* Ta(CH3O)5(NH) adsorbed on the N-terminated (10-11) surface of ε-TaN: rev-vdW-DF2 minimum Ta-Ta bond length between adsorbate and surface 3.21 Å, nearest-neighbour O_ads–Ta_surf distance 2.11 Å, nearest-neighbour N_ads–Ta_surf distance 2.08 Å, maximum Ta-O bond length within the adsorbate 2.22 Å, maximum C-O bond length within the adsorbate 1.44 Å, intra-adsorbate Ta–N bond length 2.05 Å
* tetragonal GeO2, (N_O + N_O) complex, charge -1, spin 1/2, about C1 symmetry, nucleus: N with 3 Ge at 1.82 to 1.83 Å, part of the defect, 2.7 Å from the atom with the most spin: DD-PBE0 on HSE06 geometries ¹⁴N isotropic hyperfine coupling constant 8.76 MHz, nitrogen-14 anisotropic hyperfine parameter (A∥ − a)/2 4.70 MHz, ¹⁴N NQCC -3.84 MHz, site spin magnetisation (Voronoi-cell integration) 0.083 electrons
* amorphous Ga-Zn oxide (Ga:Zn = 2:1), O atom (bonded to 2 Ga and 2 Zn; to 1 Ga and 2 Zn without the defect; 3.81 Å from the defect) at an O vacancy (charge 0; the missing O was bonded to 2 Ga and 2 Zn; nearest metals Zn at 2.1 Å, Ga at 2.2 Å, Ga at 2.2 Å, Zn at 2.3 Å and Ga at 3.5 Å): HSE06 on r2SCAN geometries (remark: such values missed their lab check; a learned potential made the glass) C_Q(¹⁷O) -3.15 MHz
* wurtzite GaN, (Cd_Ga + Sc_Ga) complex, charge 0, spin 1/2, about Cs symmetry, nucleus: Ga with 4 N at 1.89 to 1.96 Å, 3.92 Å from the atom with the most spin, mean of 2 alike: HSE06 (remark: the isotropic part lacks core polarization) Fermi contact term for ⁶⁹Ga -11.1 MHz, dipolar hyperfine coupling T(⁶⁹Ga) (A∥ = A_iso + 2T) -0.20 MHz
* the gas-phase ligand exchange InCl3 + BBr3 → InBrCl2 + BBr2Cl: PBE0-D3(BJ)//ωB97X-D3(BJ) (remark: not checked against measurements) H(TS) − ΣH(isolated starting reactants) at 298 K for step 2 of 2 on the singlet path -40.3 kJ/mol
* H-covered InN(0001), reaction GaH(g) → GaH* (adsorption of a growth species), H on three top atoms in four, 1.30 nm² cell: rev-vdW-DF2//r2SCAN+rVV10 (remark: not checked against measurements) adsorption energy E_ad (more negative means stronger binding) -2.17 eV
* a-InGaO (In:Ga = 1:5), O atom (bonded to 3 Ga; 2.75 Å from the defect) at an O vacancy (charge 0; the missing O was bonded to 3 Ga; nearest metals Ga at 1.5 Å, Ga at 1.8 Å, Ga at 2.4 Å, Ga at 2.9 Å and In at 3.6 Å): r2SCAN (remark: such values missed their lab check; a learned potential made the glass) C_Q(¹⁷O) 5.14 MHz, electric field gradient asymmetry parameter 0.54
* a-GaZnO (Ga:Zn = 1:1), Zn atom (neighbours O at 1.91, 2.00 and 2.12 Å; H at 1.58 Å; nearest metal Zn at 2.92 Å; 1.58 Å from the defect) at an O vacancy with one H 2.2 Å away (charge -1; as H on metal; the missing O was bonded to 1 Ga and 3 Zn; the metals nearest to the vacant site are Zn at 1.5 Å, Zn at 1.9 Å, Zn at 2.1 Å, Ga at 2.3 Å and Ga at 3.4 Å): r2SCAN ΔSCF (remark: not checked against measurements; a learned potential made the glass; the structure isn't a minimum in HSE06; metals trap two of the electrons; without the cell's charged background, about 0.2 eV higher per unit of positive charge) ΔE_B(Zn 2p) with respect to the pristine-film Zn average -0.16 eV
* wurtzite AlN (space group P63mc), (C_N + Ca_Al) complex, charge -1, spin 1/2, about C3v symmetry, nucleus: Al with 4 N at 1.87 to 1.89 Å, 4.16 Å from the atom with the most spin, mean of 6 alike: HSE06 (remark: the isotropic part lacks core polarization) ²⁷Al Fermi contact coupling A_iso 1.00 MHz, ²⁷Al anisotropic hyperfine constant b (A∥ = a + 2b) 0.47 MHz
* SiO2(101) surface in the α-cristobalite phase with a silanol number of 4.9 OH/nm² (single silanols), etch step (*NH)Si(CH3)3 + HF(g) + H2O(g) → *NH2 + H2O(g) + SiF(CH3)3(g) (HF breaking the last Si-N back bond, with H2O as the proton's relay), simulation box with 1.63 nm² in-plane area: HSE06-D3(BJ)//r2SCAN+rVV10 (remark: not checked against measurements; a better way to the gas may need less) desorption energy E_des of both gas-phase products 1.21 eV
* an extra Ag atom in amorphous LaAlO3, charge -1, Fermi level at mid-gap, mean over cells' lowest sites: r2SCAN+rVV10 on r2SCAN geometries (remark: not checked against measurements; a learned potential made the glass) E_sol vs. bulk Ag 3.20 eV, E_sol (ref. free Ag atom) 0.03 eV
* monoclinic ZrO2 (space group P21/c), Hg on Zr's site, charge -1, spin 1/2, about C1 symmetry, nucleus: Hg with 6 O at 2.12 to 2.43 Å, part of the defect, 2.2 Å from the atom with the most spin: r2SCAN on HSE06 geometries (remark: this charge is never the stable one; the isotropic part lacks core polarization) isotropic ¹⁹⁹Hg hyperfine coupling a -1386 MHz, anisotropic ¹⁹⁹Hg hyperfine constant b (A∥ = a + 2b) -116 MHz